Computed values

[r2SCAN shifted to the HSE06 gap] K2MoH7 (C2/c): nb(589 nm) = 1.96, n(589 nm) for E ⊥ bc = 1.96, real part of the refractive index for E ∥ c at 589 nm = 2.28
[r2SCAN] HfTaW₄ (#216): mean atomic volume = 17.7 A^3/atom
[r2SCAN] La3Ir2Si3 (Cmcm): La 5d partial density of states at the Fermi level per eV per La atom = 0.64, La 4f partial density of states at the Fermi level per eV per La atom = 0.090, Ir 5d partial density of states at the Fermi level per eV per Ir atom = 0.50, Si 3p partial density of states at the Fermi level per eV per Si atom = 0.48
[r2SCAN] NiRh₇ (#225): mean Bader atomic volume of nickel = 10.4 Å3, mean Bader atomic volume of rhodium = 13.9 Å3
[r2SCAN] Eu₂Cu₆P₅ (#139): Vzz at the Eu nucleus = 0.48 ×10²¹ V/m², electric field gradient asymmetry η at the europium nucleus = 0.00, Eu quadrupolar coupling magnitude = 10.4 MHz, highest NQR transition frequency for Eu = 3.13 MHz
[r2SCAN] K2CdPt2O6 (C2/m): hole effective mass mh* at 4° from [100] = 1.2 mₑ, hole effective mass along [010] = 2.4 mₑ, mh* (4° from c*) = 10 mₑ
[r2SCAN] W₂Mo₅ (#12): ΔEf = 0.00 eV atom⁻¹
[r2SCAN+rVV10 shifted to the HSE06 gap] K2Cr2SiSe6 (C2/m): refractive index at 589 nm normal to the ab plane = 2.62, principal refractive index at 589 nm (17° from a) = 3.29, RI at 589 nm (vibration direction 17° from b) = 3.34
[r2SCAN] CmIrO₄ (#14): ΔEf = -1.97 eV atom⁻¹
[r2SCAN] Co₂NiPt (#119): interband contribution to ε2 at 0.5 eV = 77, interband contribution to ε2 at 0.75 eV = 49, interband contribution to ε2 at 1 eV = 44, interband contribution to ε2 at 1.25 eV = 37, interband contribution to ε2 at 1.5 eV = 30, interband contribution to ε2 at 2 eV = 25
[r2SCAN+rVV10] Ga2UBr8 (C2/m): formation energy relative to the convex hull = 44 meV per atom, cohesive energy = 3.34 eV atom⁻¹, mass per unit volume = 4.54 g/cm3, SOC-corrected formation energy = -1.157 eV atom⁻¹
[r2SCAN] Sr₄Al₃Ge (#25): Al–Al nearest-neighbor distance = 2.63 Å, shortest Al–Ge distance = 2.67 Å, shortest Sr–Al distance = 3.38 Å, shortest Sr–Ge distance = 3.39 Å
[r2SCAN] Li2MgPd2ZnGa2 (P-4m2): highest NQR transition frequency for Zn = 0.596 MHz
[r2SCAN] Fe₅CoGe₆ (#10): shortest Co–Ge distance = 2.39 Å, Fe–Fe nearest-neighbor distance = 2.44 Å, shortest Fe–Ge distance = 2.46 Å
[r2SCAN] Fr2KEuF6 (Fm-3m): shortest Eu–F distance = 2.22 Å, shortest K–F distance = 2.57 Å, shortest Fr–F distance = 3.40 Å
[r2SCAN+rVV10] BaBi₅ (#71): shear modulus = 9.8 GPa, Young's modulus E = 27.0 GPa, Poisson's ratio = 0.38, mass per unit volume = 9.54 g/cm3, incompressibility K = 37.5 GPa, AU = 4.1
[r2SCAN] Sc₆Co₂As (#71): Co–Co nearest-neighbor distance = 2.16 Å, shortest Sc–Co distance = 2.47 Å, shortest Sc–As distance = 2.79 Å
[r2SCAN] BaPt₂SnAs (#11): density of states at the Fermi energy = 0.39 per eV per atom
[r2SCAN] Zr₅MnRu₄ (#123): unscreened free-carrier plasma energy ħω_p = 3.83 eV, smallest principal Drude plasma energy ħω_p = 3.46 eV, lowest bulk plasmon energy = 12.17 eV, solar absorptance at zero transmittance = 43 %, visible light transmittance of a 10 nm film = 21 %, spectral width of the indefinite-permittivity range = 0.00 eV
[r2SCAN+rVV10] YTeSe (#71): interband contribution to ε2 at 0.5 eV = 5.7, interband contribution to ε2 at 0.75 eV = 2.9, interband contribution to ε2 at 1 eV = 2.5, interband contribution to ε2 at 1.25 eV = 2.1, interband contribution to ε2 at 1.5 eV = 1.5, interband contribution to ε2 at 2 eV = 1.1
[r2SCAN+rVV10] Ta₃SBr₇ (#8): ratio of bulk to shear moduli (K/G) = 1.70, compressional wave velocity = 3.03 km/s, S-wave velocity VS = 1.74 km/s, mean sound velocity vm = 1.93 km/s, Debye temp. = 197 K, lower limit of lattice thermal conductivity = 0.42 W/(m K)
[r2SCAN] CoGa4 (R-3m): plasma energy ħω_p = 6.08 eV, √⟨v_F²⟩ = 8.32 ×10⁵ m/s, product of electrical resistivity ρ and carrier mean free path λ = 11.3 ×10⁻¹⁶ Ω m², smallest intraband plasma frequency = 3.44 eV, Drude plasma energy (maximum over directions) = 7.03 eV, ρλ along the most favorable axis = 8.55 ×10⁻¹⁶ Ω m²
[r2SCAN] SrY₂Si₂S₈ (#9): energy offset between the first and second valence bands = 0.00 eV
[r2SCAN] Y₂Rh₄Sn₃ (#64): ΔEf = -0.79 eV atom⁻¹